Computed values

Compound & Symmetry & System & Functional & Result \\
\hline
Sc$_8$CsGe$_2$S$_8$ & P2/m, no. 10 & - & DFT-r2SCAN & E$_{surf}$ for the lowest-energy termination of the most easily formed face 0.19 J m⁻²; WF of the most easily formed facet in its most stable termination 1.33 eV \\
tetragonal Al2BiTi4 & P4/nmm & - & DFT-r2SCAN & E$_{surf}$ for the lowest-energy termination of the most easily formed face 0.53 J m⁻²; WF of the most easily formed facet in its most stable termination 4.05 eV \\
AcFe9Si4 & I4/mcm & - & DFT-r2SCAN & E$_{surf}$ for the lowest-energy termination of the most easily formed face 0.94 J m⁻²; WF of the most easily formed facet in its most stable termination 2.40 eV \\
Ac$_2$YBaSbTe$_3$ & P4/mmm, no. 123 & - & r2SCAN+rVV10 & E$_{surf}$ for the lowest-energy termination of the most easily formed face 0.44 J m⁻²; WF of the most easily formed facet in its most stable termination 2.23 eV \\
ThBaSbS & P4/nmm, no. 129 & - & r2SCAN+rVV10 & E$_{surf}$ for the lowest-energy termination of the most easily formed face 0.46 J m⁻²; WF of the most easily formed facet in its most stable termination 1.19 eV \\
In$_2$YBa$_3$O$_4$ & P2$_1$/m, no. 11 & - & DFT-r2SCAN & E$_{surf}$ for the lowest-energy termination of the most easily formed face 0.41 J m⁻²; WF of the most easily formed facet in its most stable termination 0.94 eV \\
Hf$_2$LaN$_3$ & P6$_3$/mmc, no. 194 & - & DFT-r2SCAN & E$_{surf}$ for the lowest-energy termination of the most easily formed face 1.70 J m⁻²; WF of the most easily formed facet in its most stable termination 3.11 eV \\
Sc$_4$CsSe$_6$ & C2/m, no. 12 & - & DFT-r2SCAN & E$_{surf}$ for the lowest-energy termination of the most easily formed face 0.24 J m⁻² \\
SnOs$_2$Sc$_4$Ba$_2$Ge & P4/nmm, no. 129 & - & DFT-r2SCAN & E$_{surf}$ for the lowest-energy termination of the most easily formed face 0.24 J m⁻²; WF of the most easily formed facet in its most stable termination 1.65 eV \\
W$_2$PaBaN$_6$ & P4/mmm, no. 123 & - & DFT-r2SCAN & E$_{surf}$ for the lowest-energy termination of the most easily formed face 0.47 J m⁻²; WF of the most easily formed facet in its most stable termination 1.08 eV \\
BaZr4Tc2RuSn & P4/nmm & - & DFT-r2SCAN & E$_{surf}$ for the lowest-energy termination of the most easily formed face 0.21 J m⁻²; WF of the most easily formed facet in its most stable termination 2.14 eV \\
Hf$_5$Sc$_{18}$LaN$_{24}$ & I4/mmm, no. 139 & - & DFT-r2SCAN & E$_{surf}$ for the lowest-energy termination of the most easily formed face 0.83 J m⁻²; WF of the most easily formed facet in its most stable termination 1.17 eV \\
AlAc$_2$La$_2$N$_3$ & I4mm, no. 107 & - & DFT-r2SCAN & E$_{surf}$ for the lowest-energy termination of the most easily formed face 0.66 J m⁻²; WF of the most easily formed facet in its most stable termination 2.23 eV \\
KY2Th6Al14Te2 & P-6m2 & - & DFT-r2SCAN & E$_{surf}$ for the lowest-energy termination of the most easily formed face 0.43 J m⁻²; WF of the most easily formed facet in its most stable termination 1.04 eV \\
Al$_4$Rh$_6$CsAs$_2$ & P4/mmm, no. 123 & - & DFT-r2SCAN & E$_{surf}$ for the lowest-energy termination of the most easily formed face 0.10 J m⁻²; WF of the most easily formed facet in its most stable termination 1.59 eV \\
AlMn$_4$B$_4$ & Immm, no. 71 & element: Al & DFT-r2SCAN & E$_{surf}$ for the lowest-energy termination of the most easily formed face 1.62 J m⁻²; WF of the most easily formed facet in its most stable termination 4.02 eV; plan-view Al share of the lowest-surface-energy plane 88 % \\
PtMn$_2$B$_2$ & Cmmm, no. 65 & element: Pt & DFT-r2SCAN & E$_{surf}$ for the lowest-energy termination of the most easily formed face 2.48 J m⁻² \\
Sc$_4$KAs$_3$Te$_2$ & R$\bar{3}$m, no. 166 & - & DFT-r2SCAN & E$_{surf}$ for the lowest-energy termination of the most easily formed face 0.53 J m⁻²; WF of the most easily formed facet in its most stable termination 1.30 eV \\
Hf$_2$AcN$_3$ & P$\bar{3}$m1, no. 164 & - & DFT-r2SCAN & E$_{surf}$ for the lowest-energy termination of the most easily formed face 1.26 J m⁻²; WF of the most easily formed facet in its most stable termination 3.10 eV \\
W$_3$Ti & Fm$\bar{3}$m, no. 225 & - & DFT-r2SCAN & E$_{surf}$ for the lowest-energy termination of the most easily formed face 2.29 J m⁻²; WF of the most easily formed facet in its most stable termination 4.47 eV \\
Al$_{18}$AuPtBa$_5$ & P$\bar{1}$, no. 2 & - & DFT-r2SCAN & E$_{surf}$ for the lowest-energy termination of the most easily formed face 0.73 J m⁻² \\
CsZr$_6$C$_4$Bi$_3$ & R$\bar{3}$m, no. 166 & - & DFT-r2SCAN & E$_{surf}$ for the lowest-energy termination of the most easily formed face 0.11 J m⁻²; WF of the most easily formed facet in its most stable termination 1.40 eV \\
MgCaB$_4$ & Cmmm, no. 65 & - & DFT-r2SCAN & E$_{surf}$ for the lowest-energy termination of the most easily formed face 0.89 J m⁻²; WF of the most easily formed facet in its most stable termination 3.02 eV \\
Ti$_3$NaC$_2$O$_2$ & R$\bar{3}$m, no. 166 & - & DFT-r2SCAN & E$_{surf}$ for the lowest-energy termination of the most easily formed face 1.15 J m⁻²; WF of the most easily formed facet in its most stable termination 2.59 eV \\